a free-standing (110) film of 8 cation layers cut from polar orthorhombic (Pca21) ZrO2, polar axis c, 2×1 cell, bare; r²SCAN+rVV10 (remark: not checked against measurements; the k-mesh can miss a band edge); bulk-referenced electron affinity (average of the two surfaces): 1.72 eV
free-standing HfO$_2$ slab (parent phase: monoclinic P21/c, orientation: (110), cation layers: 12), bare surfaces; r²SCAN+rVV10 (remark: not checked against measurements; the k-mesh can miss a band edge); bulk-referenced electron affinity (average of the two surfaces): 1.66 eV
polar o-phase (Pca21) Hf$_{0.5}$Zr$_{0.5}$O$_2$ (011) film with 8 layers of metal ions and vacuum on both sides, polar axis c, Hf and Zr in alternate planes, with 1 × (O²⁻ added on the positive face and O²⁻ taken off on the negative face) per 37 Å² cell; HSE06 on r²SCAN+rVV10 geometries (remark: not checked against measurements; it may have no barrier to the lower form; only metastable; the k-mesh can miss a band edge); electron affinity from the bulk CBM at the positive polar surface: 2.24 eV; electron affinity E$_{vac}$ − E$_C$ (bulk E$_C$, surface with negative bound polarization charge): 0.64 eV